DFT results

Compound, Symmetry, Theory, Result
LiNbO3-type FeScO3, -, r²SCAN+U, computed volume deformation potential of the minimum direct band gap -1.38 eV; volume scaling exponent of the magnetic moment 0.13; bulk modulus 193 GPa
Ca2Pt2Sn, C2/c, r²SCAN, bulk modulus K 80 GPa
Sc5Co4Pt, P4/mmm, r²SCAN, density of states at the Fermi level with spin-orbit coupling 0.34 per eV per atom; cohesive energy per atom with spin-orbit coupling (SOC) 4.88 eV atom⁻¹
Pd2ZnAl2, P4/mbm, r²SCAN, intraband plasma frequency 5.37 eV; root-mean-square Fermi velocity 9.92 ×10⁵ m/s; bulk resistivity × electron mean free path 17.6 ×10⁻¹⁶ Ω m²; lowest plasma frequency ω_p 5.29 eV; ħω_p (max) 5.53 eV; best-axis ρλ 15.2 ×10⁻¹⁶ Ω m²